Calculated properties

Q: What does TASK give for Zn substituting for Ga (site 2 of 3) in Ga5InN6 (R3) (20% Zn) (remark: doubtful)?
A: The total spin moment ms of the cell is 0.142 μ_B and the maximum local spin moment is 0.020 μ_B.

Q: What does DFT (PBEsol) give for a neutral missing Hf atom in anatase HfO2 (supercell size: 30 atoms)?
A: The total spin moment ms of the cell is 4 μ_B and the maximum local spin moment is 0.516 μ_B.

Q: What does DFT-LDA give for N substituting for O (site 1 of 3) in GeSi3O8 (C2/m) (1 in 24)?
A: The total spin moment ms of the cell is 1 μ_B and the maximum local spin moment is 0.810 μ_B.

Q: What does DFT (PBE) give for a neutral missing S atom in a sheet of GeSSe (supercell size: 36 atoms) (remark: doubtful)?
A: The total spin moment ms of the cell is 0.393 μ_B and the maximum local spin moment is 0.008 μ_B.

Task: estimate the HSE06 hybrid DFT result for the neutral H interstitial in 3C-AlN (supercell size: 32 atoms) (remark: doubtful).
Answer: total spin moment ms of the cell 0.000 μ_B and maximum local spin moment 0.000 μ_B

Task: estimate the MS2 result for Al incorporated on the Hg sublattice in a sheet of HgSO4 (1 of 4 replaced).
Answer: total spin moment ms of the cell 1 μ_B and maximum local spin moment 0.411 μ_B

Task: estimate the DFT-LDA result for neutral Mo on the Se site in hexagonal MoSSe (P-6m2, No. 187) (supercell size: 24 atoms).
Answer: total spin moment ms of the cell 1.931 μ_B and maximum local spin moment 1.407 μ_B

Q: What does DFT (PBEsol) give for N incorporated on the O sublattice (site 3 of 8) in triclinic Y2TaNbO8 (P1, No. 1) (1 of 16 replaced)?
A: The total spin moment ms of the cell is 1 μ_B and the maximum local spin moment is 0.467 μ_B.

Q: What does DFT (PBE) give for Hg substituting for In in Cs6InAs3 (P21/m) (1 in 4)?
A: The total spin moment ms of the cell is 1 μ_B and the maximum local spin moment is 0.146 μ_B.

Q: What does mBJ give for Au incorporated on the Cd sublattice in rock-salt CdS (Fm-3m, No. 225) (1 of 16 replaced)?
A: The total spin moment ms of the cell is 1 μ_B and the maximum local spin moment is 0.311 μ_B.

Task: estimate the PBE+D3(BJ) result for a neutral missing Al atom (site 1 of 4) in trigonal Al4TeSeS2 (P3m1, No. 156) (supercell size: 32 atoms) (remark: doubtful: the moment doesn't fit the electron count, so bands are partly filled on this k-mesh).
Answer: total spin moment ms of the cell 0.563 μ_B and maximum local spin moment 0.040 μ_B

Task: estimate the DFT (PBE) result for C incorporated on the N sublattice (site 4 of 8) in monoclinic GeSi2N4 (Pm, No. 6) (1 of 16 replaced).
Answer: total spin moment ms of the cell 1 μ_B and maximum local spin moment 0.365 μ_B

Task: estimate the DFT (PBEsol) result for a neutral Hf vacancy in a sheet of HfZrO3Te (24-atom cell) (remark: doubtful).
Answer: total spin moment ms of the cell 0.445 μ_B and maximum local spin moment 0.153 μ_B

Q: What does DFT (PBE) give for a neutral missing Ag atom in rhombohedral LiAgTa2O6 (R3, No. 146) (supercell size: 40 atoms)?
A: The total spin moment ms of the cell is 1 μ_B and the maximum local spin moment is 0.146 μ_B.

Q: What does HSEsol give for a neutral missing Ga atom in trigonal LiGaS2 (P3m1, No. 156) (supercell size: 36 atoms) (remark: doubtful)?
A: The total spin moment ms of the cell is 3 μ_B.

Task: estimate the DFT (PBEsol) result for La incorporated on the Mn sublattice in rhombohedral MnZnO3 (R32, No. 155) (1 of 8 replaced).
Answer: total spin moment ms of the cell 4 μ_B and maximum local spin moment 2.232 μ_B

Task: estimate the DFT (PBEsol) result for Ge incorporated on the Al sublattice in rhombohedral ScAlO3 (R32, No. 155) (1 of 8 replaced).
Answer: total spin moment ms of the cell 0.987 μ_B and maximum local spin moment 0.196 μ_B

Q: What does DFT-LDA give for P incorporated on the Te sublattice (next to 1 Cd and 3 Zn) in trigonal CdZn5S3Te3 (P3m1, No. 156) (1 of 9 replaced) (remark: doubtful)?
A: The total spin moment ms of the cell is 0.175 μ_B and the maximum local spin moment is 0.024 μ_B.

Task: estimate the r2SCAN0 result for the neutral H interstitial in trigonal ZrHfS2Se2 (P-3m1, No. 164) (supercell size: 24 atoms) (remark: doubtful).
Answer: total spin moment ms of the cell 0.500 μ_B and maximum local spin moment 0.065 μ_B

Q: What does TPSS give for a neutral missing Mo atom in α-Na2MoO4 (supercell size: 28 atoms)?
A: The total spin moment ms of the cell is 6 μ_B and the maximum local spin moment is 1.206 μ_B.

Q: What does DFT (PBEsol) give for a neutral missing Ti atom in orthorhombic SrTiO3 (Amm2, No. 38) (supercell size: 30 atoms)?
A: The total spin moment ms of the cell is 4 μ_B and the maximum local spin moment is 0.414 μ_B.

Task: estimate the DFT (PBE) result for In incorporated on the Mg sublattice in cubic perovskite CsMgF3 (In doping level: 25%).
Answer: total spin moment ms of the cell 0.977 μ_B and maximum local spin moment 0.464 μ_B

Q: What does DFT (PBEsol) give for Bi substituting for Mg (4-fold site) in Mg2Ti3O8 (P63mc) (1 in 4) (remark: doubtful: the moment doesn't fit the electron count, so bands are partly filled on this k-mesh)?
A: The total spin moment ms of the cell is 0.607 μ_B and the maximum local spin moment is 0.161 μ_B.

Q: What does DFT-LDA give for a neutral missing Al atom (site 2 of 2) in orthorhombic Al4TaNb3O16 (Immm, No. 71) (supercell size: 24 atoms) (remark: doubtful: the moment doesn't fit the electron count, so bands are partly filled on this k-mesh)?
A: The total spin moment ms of the cell is 2.563 μ_B and the maximum local spin moment is 0.432 μ_B.